Calculations on a sulfur atom occupying an oxygen lattice site in monoclinic hafnium oxide (charge +3, spin 1/2, on the O site with 3 Hf at a mean 2.08 Å, about C1 symmetry, nucleus: Hf with 7 O at 2.02 to 2.24 Å and 1 S at 3.23 Å, 3.23 Å from the atom with the most spin) with HSE06 hybrid DFT (remark: this charge is never the stable one; the isotropic part lacks core polarization) yield a principal component of A(¹⁷⁷Hf) with the smallest absolute value of 6.42 MHz, an intermediate-magnitude principal value of the ¹⁷⁷Hf hyperfine tensor of 6.62 MHz and a largest-magnitude principal value of the ¹⁷⁷Hf hyperfine tensor of 9.63 MHz.